First-principles data

rev-vdW-DF2 gives the surface reaction MoO2(CH3)I* + H* ⟶ MoO2I* + CH4* on the Mo(321) slab (remark: this method missed its lab check; only an estimate, as no saddle converged) an activation barrier from the separately adsorbed reactants of 1.44 eV.
rev-vdW-DF2 gives the surface reaction CH2NC* + O* ⟶ CHNC* + OH* on the Ru(0001) slab (remark: this method missed its lab check) an activation barrier from the separately adsorbed reactants of 1.63 eV.
r2SCAN+rVV10//rev-vdW-DF2 predicts that the reaction Rh(acac)3* + H* → Rh(acac)2* + Hacac* on Rh(111) precovered with 7.6 H per nm² (1.57 nm² cell, Hacac: acetylacetone (enol), acac: acetylacetonate) (remark: the same calculation in rev-vdW-DF2 missed its lab check on clean surfaces' barriers; the barrier may be too high, as the path starts above the reactants' lowest state; the energy of spin polarization is rev-vdW-DF2's; DFT didn't follow the whole path; the slab's lower magnetic state isn't used) has an activation barrier from the separately adsorbed reactants of 2.31 eV.